Calculated properties

- gas-phase dissociative electron attachment e⁻ + CoMe2 → CoMe + CH3⁻: r2SCAN-D4//ωB97X-D3(BJ) (remark: not checked against measurements) thermochemical threshold Eth(0 K) 2.02 eV